Computed values

Cs3Ca2Br4Cl3 (I4/mmm) by r²SCAN0 => net moment 0.0 μB/atom